Computed values

When a (010)-oriented surface of Sc5BiTe4 (Immm, no. 71) (8.8 Å film) is calculated with EV93, the calculated band gap is 0.00 eV.

When a vanadium atom occupying a hafnium lattice site in dihafnium sulfide (P63/mmc, no. 194) (1 in 16) is calculated with LDA (remark: doubtful: it includes the strain energy of another functional's geometry), the substitution energy is 1.62 eV.

We ran r²SCAN on La2Zr2GeO9 (C2/m, no. 12) and found that its energy of formation is -3.33 eV/atom.

We ran r2SCAN+D3(BJ) on a (111)-oriented surface of Cu2P (Fm-3m, no. 225) (9.4 Å film) and found that its surface energy is 1.23 J/m2.

When Si_Ni in 2H-barium nickelate (1 in 6) is calculated with HSE, the substitution energy is -5.93 eV.

When a (101)-oriented surface of Ca2Rh (I4/mcm, no. 140) (11.5 Å film) is calculated with GGA-PBEsol, the surface energy is 0.77 J/m2.

When Ag_Mo⁰ in Nb3Mo3AgAl (R3, no. 146) (32-atom cell) is calculated with r²SCAN, the mean outward shift of the defect site's first shell of neighbours is 0.037 Å and the largest shift of a host atom is 0.145 Å.

We ran sX-LDA on the (100) surface of HgS (Pmmn) (8.4 Å film) and found that its calculated smallest direct gap is 1.435 eV. Experiment gives bulk HgS (hexagonal, P3121) a band gap of 2.0 eV (300 K).

When BaSr3Mg2Si4O14 (Cm) is calculated with mBJ, the mean electron mass is 0.55 m_e.

When MgIn5Se8 (I-4m2, no. 119) is calculated with r2SCAN+SOC, the density of states within about 0.4 eV of the Fermi level is 0.213 states/eV per atom.

When B_C (next to 3 Mo and 3 Ti) in TiMo3C2N2 (P3m1, no. 156) (1 in 8) is calculated with HSE (remark: doubtful: it includes the strain energy of another functional's geometry), the substitution energy is 0.80 eV.

We ran vdW-DF on a (010)-oriented surface of V4Pd (Fmmm, no. 69) (6.4 Å film) (remark: doubtful: it includes the strain energy of another functional's geometry) and found that its surface energy is 2.12 J/m2.

We ran r²SCAN on S substituting for F in BaSrAg2Te2F2 (P4mm) (1 in 8) and found that its substitution energy is 4.86 eV.

We ran PBEsol+DMFT on V_S⁰ (site 2 of 4) in manganese disulfide (Pm, no. 6) (24-atom cell) and found that its largest lasting moment of a d shell in the paramagnet is 2.924 μB and its largest instantaneous moment of a d shell is 3.231 μB.

When P_S (4-fold site) in NaAsS2 (Cc, no. 9) (1 in 16) is calculated with r²SCAN, the lattice constant a is 12.71 Å, the lattice constant b is 5.745 Å, the lattice constant c is 5.637 Å, the mean distance from the doped site to its 2 nearest neighbours is 2.337 Å and the change in volume per atom is 0.504 %.

We ran GGA-PBEsol on the (100) surface of ScIn2AlN4 (I-4) (7.2 Å film) and found that its surface energy is 2.91 J/m2.

When a neutral O vacancy (site 2 of 3) in SrIrZnO5 (C2/c) (32-atom cell) is calculated with GGA-PBEsol (remark: doubtful: the cells may be in different spin or electronic states, so their differences needn't come from the stated change), the density of states within about 0.4 eV of the Fermi level is 0.528 states/eV per atom, the spin polarisation near the Fermi level is -6.70 %, the net spin moment of the cell is 1.377 μB and the largest spin moment on one atom is 0.806 μB.

We ran r2SCAN+D3(BJ)-ATM on H_i⁰ in Rb2P3 (Fmmm, no. 69) (30-atom cell) and found that its net spin moment of the cell is 1 μB and its largest spin moment on one atom is 0.129 μB.

We ran GGA-PBEsol on the (010) surface of Zr2CoSi (Pmc21) (10.6 Å film) and found that its surface energy is 2.16 J/m2.

When Pt_Ta in tantalum arsenide (I41md, no. 109) (1 in 18) is calculated with r²SCAN, the substitution energy is 2.77 eV.

We ran r²SCAN on a (110)-oriented surface of Ti2NbIn (Fm-3m, no. 225) (4.6 Å film) and found that its work function is 4.28 eV.

We ran HSE12s+SOC on the (100) surface of SrGaAlS4 (P4/nbm) (11.0 Å film) and found that its calculated band gap is 4.02 eV.

When MgCd2ZnS4 (R3m) is calculated with WC (remark: doubtful: it includes the strain energy of another functional's geometry), the energy of formation is -0.85 eV/atom.

When Cu_i⁰ in Ga2Al4P3Sb3 (Pm, no. 6) (48-atom cell) is calculated with WC, the calculated gap between filled and empty levels is 0.000 eV.